Calculated properties

Calculations on CaTiSeO6 in P312, #149 with r2SCAN yield a C33 of 133.6 GPa, a C44 of 48.73 GPa, a Poisson's ratio (Hill) of 0.293, a polycrystalline longitudinal elastic wave velocity v_l of 6.983 km/s, a polycrystalline transverse sound velocity of 3.781 km/s and a Debye temperature from elastic constants of 547.8 K.